First-principles data

Within DSH, C$_{12}$H$_{24}$N$_2$Se$_2$ in No. 2 is found to have a computed smallest direct gap of 4.139 eV.
stannous telluride in No. 194 (B4-type starting model) was studied in hybrid DFT (HSE06), where its computed smallest direct gap equals 0.733 eV and its median energy of the optical transitions equals 1.930 eV. Measurements on SnTe (Fm-3m) find a band gap of 0.18 eV.